First-principles data

formula & system & functional & Ti restoring force (t = 90.08 fs) [eV/Å] & Ti restoring force (t = 118.15 fs) [eV/Å] & Ti restoring force (t = 157.45 fs) [eV/Å] \\
\hline
initially bare TiN(100) surface with N replaced by 2 O (11.2 per nm²) & recoil ejection of Ti from the surface, single trajectory, Ti bonded to 5 O atoms of the slab and 0.44 Å lower than the highest atom, given 11.6 eV of kinetic energy along the outward normal, 0.71 nm² supercell, T = 0 K & r²SCAN molecular dynamics & 1.11 & 0.54 & 0.25 \\